Computed values

According to r2SCAN+rVV10, an As atom (bonded to 3 Cl, and to Cu of the surface) of intact adsorbed AsCl3 on pristine Cu(111) (adsorbed at an areal density of 1.14/nm²) (remark: at best metastable, as a reacted form is lower) has a length of the shortest arsenic–chlorine bond of 2.21 Å, a maximum As–Cl bond length of 2.32 Å, a bond length between adsorbate As and surface Cu of 2.32 Å and a z − z(top heavy atom of the adsorbate-free surface) of 2.3 Å.